At the DFT-HSE06 level, Ag on S's site in free-standing monolayer 2H-WS2 (remark: not checked against measurements) shows a formation energy when neutral (from fcc Ag and α-S) of 3.69 eV.
At the DFT-r2SCAN level, polar orthorhombic (Pca21) Hf0.5Zr0.5O2 with Ge on 6.25% of the cation sites and uncompensated vacancies on 1.56% of the O sites (stress-free, one quasi-random Hf15Zr15Ge2O63 cell) (remark: not checked against measurements) shows an a of 5.285 Å, a cell parameter b of 5.036 Å and a lattice constant c of 5.083 Å.